DFT results

When Te substituting for Hf in HfS3 in P21/m (12.5% Te) is calculated with HSE06+D3 (remark: doubtful: the cells may differ in a second way, such as a distortion that only some of them made, so their differences needn't come from the stated change), the average distance from the dopant site to its 8 nearest neighbors is 2.757 Å.
We ran r²SCAN on a Nb-for-Ca substitution in triclinic CaGe₂O₅ (doped with 25% niobium) (remark: doubtful: the result may have an error that comes from the set-up or the analysis) and found that its average distance from the dopant site to its 8 nearest neighbors is 2.398 Å.